Calculated properties

crystal, case, functional, remark, result
near-interface V_Ga-2H complex at Al₂SiO₅ on GaN(0001), "3.5 Å into the GaN from interface 1, the Ga face, (0001), of GaN against Al2SiO5", DFT-HSE06, one site in one model; a metastable level; includes a wider rearrangement of the stack; an unsure charge correction; a broken-symmetry spin state; this method missed its lab check, +2/+1 trap level above the GaN valence band edge 1.63 eV
Ga vacancy decorated with H near the interface of a SiO2 overlayer on the polar faces of GaN, "d = 3.3 Å into GaN, interface 1: Ga-polar GaN(0001)/SiO2", HISS, one site in one model; one charge is only metastable; the defect moves or rebonds away from this site; a broken-symmetry spin state; the same calculation in HSE06 missed its lab check, +2/+1 trap level above the GaN valence band edge -0.51 eV
H_i near the HfO₂/GaN(0001) interface, "2.5 Å into the GaN from interface 1, the Ga face, (0001), of GaN against HfO2, bonded to 1 N at charge +1, bonded to 3 Ga at charge -1", HISS, one site in one model; one charge is only metastable; the same calculation in HSE06 missed its lab check, +1/0 trap level above the GaN valence band edge 4.34 eV
O-decorated V_N near the interface between Si₃N₄ and the polar GaN surfaces, "1.5 Å into the amorphous Si3N4 from interface 1, the Ga face, (0001), of GaN against Si3N4", DFT-r2SCAN, one site in one model; one charge is only metastable; the defect moves or rebonds away from this site; the same calculation in HSE06 missed its lab check, +1/0 trap level above the GaN valence band edge 2.50 eV
Mg on Ga's site near the interface of pseudomorphic Al0.25Ga0.75N on GaN(0001), "4.0 Å into the Al0.25Ga0.75N from interface 1, the Ga face, (0001), of GaN against Al0.25Ga0.75N", DFT-HSE06, one site in one model; this method missed its lab check, 0/-1 trap level above the GaN valence band edge 0.13 eV
missing aluminum atom near the interface of Al₀.₅Ga₀.₅N coherently grown on GaN(0001), "1.6 Å into the Al0.5Ga0.5N from interface 1, the Ga face, (0001), of GaN against Al0.5Ga0.5N, at a site bonded to 4 N", HISS, one site in one model; a metastable level in HSE06; a broken-symmetry spin state; the same calculation in HSE06 missed its lab check, +1/0 trap level above the GaN valence band edge 1.42 eV
interstitial O near the interface of Al2O3 on GaN(0001), "2.2 Å into the GaN from interface 1, the Ga face, (0001), of GaN against Al2O3, bonded to 4 Ga at charge +2, bonded to 3 Ga at charge -2", DFT-r2SCAN, one site in one model; one charge is only metastable; the same calculation in HSE06 missed its lab check, 0/-1 trap level above the GaN valence band edge 2.58 eV